Simulation summary

* copper aluminum sulfide in R3̄m, No. 166: r²SCAN E_form -0.86 eV per atom
* Sc2Pt6B in Fm-3m: SevenNet-0 (machine-learned potential) E_form -0.99 eV per atom